{"compound": "CuAu-ordered Ga2SbAs", "method": "PBE", "unit-cell edge length a [Å]": 4.233, "length of lattice vector c [Å]": 5.983}